Calculated properties

## Pb2CdO2Cl2 (C2/m, No. 12), (20-3) surface, outermost layer Pb, subsurface O, Cl and O, from the bulk band edges
r2SCAN+rVV10 results
ionization energy: 5.8 eV

## TiGe2O6 (C2/c, No. 15), (11-1) surface, outermost layer O, subsurface Ge, from the bulk band edges
HSE06 results
ionization energy: 9.4 eV

## ZnInPS (R3m), (11-20) surface, ending in ZnInPS over ZnInPS, from the bulk band edges
r²SCAN results
ionization energy: 5.4 eV

## nickel gold fluoride (NiAu2F8) (P21/c, No. 14), (001) surface, outermost layer F, subsurface F and Au, from the bulk band edges
HSE06 results
ionization energy: 11.1 eV

## Sr2VO4Cl (Pbcm, No. 57), (010) surface, outermost layer Sr, subsurface 2 O, from the bulk band edges
r²SCAN results
ionization energy: 6.4 eV

## YCuOSe (P4/nmm), (102) surface, ending in CuO over Se, from the bulk band edges
r²SCAN results
ionization energy: 4.3 eV

## K2PtBr4 (P4/mmm), (110) surface, ending in half a plane of K over Br, from the bulk band edges
r2SCAN+rVV10 results
ionization energy: 4.6 eV

## thorium ruthenium phosphide (ThRu4P12) (Im-3, No. 204), (211) surface, outermost layer Ru (out of ThRu2), subsurface P, from the bulk band edges
r²SCAN results
ionization energy: 4.0 eV